{"compound": "monoclinic HfO2", "space_group": "P21/c", "system": "Sn on Hf's site next to Zr on Hf's site, charge -1, spin 1/2, about C1 symmetry, nucleus: O with 3 Hf at 2.12 to 2.19 Å and 1 Sn at 2.31 Å, 2.31 Å from the atom with the most spin", "method": "r2SCAN on HSE06 geometries", "remark": "this charge is never the stable one; in a test radical the isotropic part was over 25% off the all-electron value", "isotropic ¹⁷O hyperfine coupling a [MHz]": -103, "axial ¹⁷O hyperfine coupling b (A∥ = a + 2b) [MHz]": -11.6}
{"compound": "rutile titanium dioxide", "system": "Ir substitutional on Ti (Ir_Ti), charge +1, spin 1, about D2h symmetry, nucleus: O with 3 Ti at 1.94 to 1.97 Å, 4.08 Å from the atom with the most spin, mean of 8 alike", "method": "PBEsol on HSE06 geometries", "isotropic ¹⁷O hyperfine coupling a [MHz]": -0.33, "axial ¹⁷O hyperfine coupling b (A∥ = a + 2b) [MHz]": -0.53, "quadrupole coupling eQVzz/h of ¹⁷O [MHz]": 1.00, "net spin on the atom (in its Voronoi cell) [electrons]": 0.006}
{"compound": "rock-salt magnesium oxide", "system": "H interstitial adjacent to a N substitutional on O (H_i–N_O), charge +1, spin 1/2, about Cs symmetry, nucleus: O with 6 Mg at 2.05 to 2.12 Å, 2.99 Å from the atom with the most spin, mean of 2 alike", "method": "DD-PBE0 on HSE06 geometries", "isotropic ¹⁷O hyperfine coupling a [MHz]": -0.36, "axial ¹⁷O hyperfine coupling b (A∥ = a + 2b) [MHz]": -1.78, "quadrupole coupling eQVzz/h of ¹⁷O [MHz]": -0.26, "net spin on the atom (in its Voronoi cell) [electrons]": 0.008}
{"compound": "monoclinic ZrO2", "space_group": "P21/c", "system": "Cr on Zr's site, charge +1, spin 1/2, about C1 symmetry, nucleus: O with 1 Cr at 1.78 Å and 2 Zr at 2.16 to 2.21 Å, 1.78 Å from the atom with the most spin", "method": "DD-PBE0 on HSE06 geometries", "isotropic ¹⁷O hyperfine coupling a [MHz]": 2.61, "axial ¹⁷O hyperfine coupling b (A∥ = a + 2b) [MHz]": -11.8, "quadrupole coupling eQVzz/h of ¹⁷O [MHz]": -3.86, "net spin on the atom (in its Voronoi cell) [electrons]": 0.020}
{"compound": "HfSiO4", "space_group": "I41/amd", "system": "Mn on Hf's site, charge 0, spin 3/2, about C2v symmetry, nucleus: O with 1 Si at 1.65 Å, 1 Mn at 1.92 Å and 1 Hf at 2.37 Å, 1.92 Å from the atom with the most spin, mean of 2 alike", "method": "r2SCAN on HSE06 geometries", "remark": "in a test radical the isotropic part was over 25% off the all-electron value", "isotropic ¹⁷O hyperfine coupling a [MHz]": 0.19, "axial ¹⁷O hyperfine coupling b (A∥ = a + 2b) [MHz]": 2.62}
{"compound": "HfZrO4", "space_group": "Pc", "system": "Mg on Hf's site next to Y on Hf's site, polar orthorhombic phase, Hf and Zr in alternate (001) planes, charge 0, spin 1/2, about C1 symmetry, nucleus: O with 2 Zr at 2.03 to 2.06 Å and 1 Y at 2.25 Å, 2.66 Å from the atom with the most spin", "method": "HSE06", "remark": "a lower, rearranged state exists", "isotropic ¹⁷O hyperfine coupling a [MHz]": -5.48, "axial ¹⁷O hyperfine coupling b (A∥ = a + 2b) [MHz]": -4.63, "quadrupole coupling eQVzz/h of ¹⁷O [MHz]": 1.07, "field-gradient asymmetry η": 0.35, "net spin on the atom (in its Voronoi cell) [electrons]": 0.025, "net s spin on the atom (in its PAW sphere) [electrons]": 0.001}
{"compound": "β-gallium oxide", "system": "Si substitutional on Ga adjacent to a Ca substitutional on Ga (Si_Ga–Ca_Ga), charge +1, spin 1/2, on the Ga site with 4 O at a mean 1.84 Å and the Ga site with 6 O at a mean 2.00 Å, about C1 symmetry, nucleus: O with 3 Ga at 1.84 to 1.96 Å, 2.84 Å from the atom with the most spin", "method": "DD-PBE0 on HSE06 geometries", "isotropic ¹⁷O hyperfine coupling a [MHz]": -9.31, "axial ¹⁷O hyperfine coupling b (A∥ = a + 2b) [MHz]": -7.45, "quadrupole coupling eQVzz/h of ¹⁷O [MHz]": 4.56, "net spin on the atom (in its Voronoi cell) [electrons]": 0.040}
{"compound": "alpha-Al2O3", "space_group": "R-3c", "system": "C on Al's site next to Y on Al's site, charge 0, spin 1/2, about C1 symmetry, nucleus: O with 1 C at 1.39 Å and 3 Al at 1.99 to 2.20 Å, 1.39 Å from the atom with the most spin", "method": "DD-PBE0 on HSE06 geometries", "isotropic ¹⁷O hyperfine coupling a [MHz]": -16.8, "axial ¹⁷O hyperfine coupling b (A∥ = a + 2b) [MHz]": -13.9, "quadrupole coupling eQVzz/h of ¹⁷O [MHz]": -9.16, "net spin on the atom (in its Voronoi cell) [electrons]": 0.067}